Computed values

AuBiS2 (space group P-6m2); DFT (PBEsol); directional harmonic mean hole mass ⟨1/mh*⟩⁻¹ 0.466 m_0
Li2Sc2SiGe3O12 (space group P1); DFT (PBE) (remark: doubtful); directional harmonic mean hole mass ⟨1/mh*⟩⁻¹ 2.646 m_0